Calculated properties

[harmonic transition-state theory on rev-vdW-DF2] the reaction RuF* → Ru* + F* on Ru(0001) precovered with 7.9 SiF per nm², 1.02 nm² cell (remark: this method missed its lab check on clean surfaces' barriers; the layer has a lower arrangement that the search missed; the barrier may be too high, as the path starts above the reactants' lowest state; counts from the reactant's rearranged layer; the top may be too high, as its layer is in a higher form than the reactant's; the search may have missed a lower arrangement of the layer; a lower path, on which other bonds change too, may exist): log10 of the backward rate constant in s⁻¹ (300 °C, per site at unit coverages) = -3.5
[PBE0-D3(BJ)] gas-phase reaction ZrEt4 + H2S → ZrEt3(SH) + C2H6 (remark: not checked against measurements): reaction enthalpy at 298 K = -156.4 kJ/mol, reaction entropy at 298 K and 1 bar = -11 J/(mol K)